- RhInNa2S4 (space group #166): r²SCANh enthalpy of formation -1.05 eV/atom
- Nb2S (space group #129): rev-vdW-DF2 enthalpy of formation -0.71 eV/atom
- Mn3Co2Ni (space group P-3m1): DFT-r2SCAN enthalpy of formation -0.20 eV/atom
- SnTiTl4O6 (space group #11): r²SCAN+U enthalpy of formation -1.69 eV/atom
- Al2PtNiSi2 (space group #115): DFT-r2SCAN enthalpy of formation -0.66 eV/atom
- BVO (space group #8): DFT-r2SCAN enthalpy of formation -2.05 eV/atom
- ZnGaON (space group P3m1): DFT-HSE06 enthalpy of formation -1.04 eV/atom
- W2ScB6 (space group #166): DFT-r2SCAN enthalpy of formation -0.59 eV/atom
- Fe2CoNi (space group P4/mmm): DFT-r2SCAN enthalpy of formation -0.09 eV/atom
- Cd5LiAs3Se (space group #73): r²SCAN+rVV10 enthalpy of formation -0.37 eV/atom
- Sc5As4Se (space group #87): DFT-r2SCAN enthalpy of formation -1.69 eV/atom
- NiSc3H4 (space group #123): DFT-r2SCAN enthalpy of formation -0.64 eV/atom